Computed values

A Cl_{i} center in ordered In0.25Al0.75P in #215 (an ordered alloy) was studied in DFT (r2SCAN), where its dNN(Cl–P) at q = +1 equals 2.15 Å and its dNN(Cl–Al) at q = -1 equals 2.35 Å.